Simulation summary

Crystal	Symmetry	Functional	Remark	GeS₂–GeO₂ mixing energy (P63mc endmembers as reference) [meV/atom]
GeSO	Cm	HSE06	doubtful: it includes the strain energy of another functional's geometry	121.4